First-principles data

With HSE06, we obtain for C11H9N5O8 in Cc a calculated electronic band gap of 2.52 eV.
Calculations on sarrabusite (Pb$_{5}$Cu(SeO$_{3}$)$_{4}$Cl$_{4}$) with r2SCAN yield an average volume of lead atoms by Bader partitioning of 21.8 Å3, an average volume of copper atoms by Bader partitioning of 9.6 Å3, an average volume of selenium atoms by Bader partitioning of 15.9 Å3, an average volume of chlorine atoms by Bader partitioning of 29.7 Å3 and an average volume of oxygen atoms by Bader partitioning of 14.2 Å3.